Compound & Symmetry & Case & Functional & Remark & avg. 1NN radial relaxation around the defect (+ outward, − inward) [Å] & Maximum host-atom displacement Δr$_{max}$ [Å] \\
\hline
Hf3Pd2Al7 & C2/m & neutral Hf vacancy (16-fold site), 36-atom cell & r2SCAN & - & 0.041 & 0.340 \\
Cu$_{3}$FS$_{3}$Te & R3m, rhombohedral & point defect v$_{\mathrm{S}}$[0], 32-atom cell & PBEsol & - & -0.112 & 0.733 \\
As$_{2}$Ga$_{5}$InP$_{4}$ & Cm, monoclinic & point defect As$_{\mathrm{P}}$[0] (site 3 of 4), 36-atom cell & r2SCAN & - & 0.059 & 0.067 \\
C$_{4}$MoTaZr$_{2}$ & P1, triclinic & point defect Ta$_{\mathrm{Mo}}$[0], 32-atom cell & r2SCAN & - & -0.010 & 0.061 \\
N$_{3}$Nb$_{2}$Ta & P$\bar{3}$m1, trigonal & point defect v$_{\mathrm{N}}$[0] (site 2 of 4), 48-atom cell & r2SCAN & - & -0.020 & 0.039 \\
Ti2ZnAl3 & P63/mmc & neutral Zn-on-Ti antisite, 36-atom cell & r2SCAN & - & 0.030 & 0.075 \\
Al$_{5}$Co & I4/mcm, tetragonal & point defect v$_{\mathrm{Al}}$[0] (2-fold site), 24-atom cell & r2SCAN & - & 0.092 & 0.136 \\
V2MoCo & Fm-3m & neutral V-on-Co antisite, 32-atom cell & r2SCAN & - & 0.001 & 0.024 \\
Bi$_{2}$Pd & Pa$\bar{3}$, cubic & point defect v$_{\mathrm{Bi}}$[0], 24-atom cell & r2SCAN & - & -0.081 & 0.477 \\
AgGa$_{9}$Y$_{2}$ & P4/mmm, tetragonal & point defect v$_{\mathrm{Ga}}$[0] (site 2 of 4), 24-atom cell & r2SCAN & - & -0.056 & 0.668 \\
Au$_{4}$BiIn$_{2}$Sb & I4/mmm, tetragonal & point defect Au$_{\mathrm{Sb}}$[0], 32-atom cell & r2SCAN & - & -0.051 & 0.056 \\
BiO$_{8}$SbY$_{2}$ & Cmmm, orthorhombic & point defect Bi$_{\mathrm{Y}}$[0], 24-atom cell & PBEsol & - & 0.026 & 0.052 \\
TiTaC & R3m & neutral Ti vacancy (site 1 of 2), 24-atom cell & r2SCAN & - & 0.018 & 0.080 \\
ScZn2 & P6/mmm & neutral Zn-on-Sc antisite, 36-atom cell & r2SCAN & - & -0.010 & 0.040 \\
NPtSbSr$_{2}$ & P4/mmm, tetragonal & point defect v$_{\mathrm{Sb}}$[0], 30-atom cell & r2SCAN & - & 0.037 & 0.163 \\
SSe$_{2}$TeZn$_{4}$ & I$\bar{4}$, tetragonal & point defect Zn$_{\mathrm{S}}$[0], 32-atom cell & r2SCAN & - & 0.107 & 0.154 \\
Cr$_{3}$Ge$_{2}$Hf & P6$_{3}$/mmc, hexagonal & point defect v$_{\mathrm{Cr}}$[0] (7-fold site), 36-atom cell & PBEsol & doubtful & -0.146 & 0.266 \\
GeSiSn & P$\bar{3}$m1, trigonal & point defect v$_{\mathrm{Ge}}$[0], 24-atom cell & r2SCAN & - & -0.547 & 2.050 \\
AsTe$_{2}$ & P2$_{1}$, monoclinic & point defect v$_{\mathrm{Te}}$[0] (site 1 of 4), 36-atom cell & r²SCAN+D3(BJ) & - & 0.101 & 0.604 \\
La2Pd3Ge5 & C2/c & neutral Ge vacancy (site 1 of 3), 40-atom cell & r2SCAN & - & 0.058 & 0.088 \\
Se$_{4}$TaW & Pmma, orthorhombic & point defect W$_{\mathrm{Se}}$[0] (next to 2 Ta and 1 W), 24-atom cell & r²SCAN+rVV10 & - & -0.100 & 0.132 \\
AlAsGa$_{4}$Sb$_{4}$ & Imm2, orthorhombic & point defect As$_{\mathrm{Ga}}$[0] (site 2 of 4), 50-atom cell & HSE06 & - & 0.115 & 0.129 \\
YScRhPt & P4mm & neutral Rh vacancy, 32-atom cell & r2SCAN & - & -0.003 & 0.042 \\
CdHg5Te6 & P3m1 & neutral Hg-on-Te antisite (site 3 of 6), 36-atom cell & r2SCAN & - & 0.042 & 0.241 \\
CaCu$_{6}$Si$_{2}$ & P4/mmm, tetragonal & point defect Ca$_{\mathrm{Si}}$[0], 36-atom cell & r2SCAN & - & 0.200 & 0.268 \\
Ge$_{3}$SeSn$_{2}$Te$_{4}$ & Cm, monoclinic & point defect Ge$_{\mathrm{Te}}$[0] (site 4 of 4), 30-atom cell & r²SCAN+rVV10 & - & -0.291 & 0.305 \\
Bi$_{4}$Sb$_{2}$Se$_{3}$Te$_{6}$ & P3m1, trigonal & point defect Sb$_{\mathrm{Bi}}$[0] (site 2 of 4), 45-atom cell & r²SCAN+D3(BJ) & - & -0.037 & 0.071 \\
CaPt4P2 & P42/mnm & neutral P vacancy, 28-atom cell & r2SCAN & - & 0.076 & 0.241 \\
CrNbNi$_{14}$ & P4/mmm, tetragonal & point defect Nb$_{\mathrm{Ni}}$[0] (site 5 of 5), 32-atom cell & PBEsol & - & 0.052 & 0.130 \\
calcium metagermanate & R$\bar{3}$, rhombohedral & point defect v$_{\mathrm{Ge}}$[0], 40-atom cell & r2SCAN & - & 0.282 & 0.397 \\
CNiTi & P$\bar{6}$2m, hexagonal & point defect v$_{\mathrm{C}}$[0] (next to 3 Ni and 6 Ti), 27-atom cell & r2SCAN & - & 0.042 & 0.134 \\
HfN$_{4}$TaZr$_{2}$ & P3m1, trigonal & point defect v$_{\mathrm{Hf}}$[0], 32-atom cell & r2SCAN & - & 0.087 & 0.097 \\